Simulation summary

1. Pt3Al (Pm-3m): MEAM (force field) volume per atom 14.5 Å³/atom
2. monoclinic Ta3VS10 (Pm): PBEsol volume per atom 26.4 Å³/atom